Calculated properties

With PBEsol (partly with r2SCAN force constants) + T-matrix, we obtain for Cu in an interstitial position (Cu_i) in 4H-silicon carbide [P6_3mc] (4H, q = +1) (remark: not checked against measurements; the defect's scattering is probably a little low; a weak resonance can come from the cell's size; from a small supercell, whose images affect the defect strongly) a phonon-scattering resonance frequency f_res of 4.7 THz.